Computed values

When CuAgAl2S4 (copper silver aluminum sulfide) in I-4 is calculated with LDA, the directionally averaged hole effective mass (harmonic mean) is 0.763 m_0, the Voigt–Reuss–Hill shear modulus is 27.20 GPa, the Young's modulus E in the Hill approximation is 73.97 GPa, the maximum zone-centre vibrational frequency of the computational cell is 463.7 cm⁻¹, the polycrystalline Poisson's ratio ν (Hill average) is 0.359 and the aggregate compressional wave velocity VP is 5.670 km/s.
We ran HSE06 on hafnium titanate (HfTiO4) in Pmn2_1 and found that its calculated energy gap is 5.04 eV. Measurements on HfTiO4 (orthorhombic, Pbcn) find an optical gap of 3.42 eV (film, annealed, indirect allowed transition, XPS Hf:Ti 0.38:0.62, optical absorption).
When nickel at the cobalt position in Fe3Co intermetallic in Pmma (12.5% Ni) is calculated with PBEsol (remark: doubtful), the DOS within ~0.4 eV of EF is 0.817 states/eV per atom.
When scheelite-type lutetium orthovanadate in I4_1/a is calculated with PBE, the cell parameter a is 5.023 angstrom and the length of lattice vector c is 11.14 angstrom.
We ran PBE on substitutional silver in face-centered cubic copper (3.7% Ag) (remark: doubtful: the k-mesh, or the interpolation on it, may be too coarse) and found that its DOS within ~0.4 eV of EF is 0.296 states/eV per atom.
When the (111) surface of C in Fd-3m (22.6 Å film, hydrogen-capped) is calculated with PBE, the E_vac − E_CBM is 0.86 eV.
We ran rSCAN on ZrSn2GeO8 in Pm and found that its calculated energy gap is 2.03 eV.
We ran r2SCAN on nitrogen at the carbon position (site 8 of 8) in TiSiC2 in Cm (1 in 24) and found that its cell parameter a is 5.523 angstrom, its length of lattice vector b is 3.189 angstrom, its length of lattice vector c is 21.26 angstrom, its average distance from the dopant site to its 4 nearest neighbors is 1.979 angstrom and its atomic volume change ΔΩ/Ω0 is -0.352 %.
When a neutral Ir vacancy in RuIr in P-6m2 (36-atom cell) is calculated with LDA, the average outward displacement of the defect's nearest neighbors is -0.039 angstrom and the displacement d_max of the most displaced host atom is 0.053 angstrom.
When a neutral aluminum interstitial in GaAlN2 (gallium aluminum nitride) in P3m1 (36-atom cell) is calculated with AM05, the net spin magnetisation per cell is 1 Bohr magnetons and the maximum local spin moment is 0.317 Bohr magnetons.
We ran PBEsol on the (11-20) surface of In2Ga2As3Sb in R3m (6.4 Å film) and found that its E_vac − E_CBM is 4.66 eV.
We ran PET-OMAD-S (machine-learned potential) on Lu3Pt3In2Sn intermetallic in Amm2 and found that its mean atomic volume is 20.3 Å³/atom.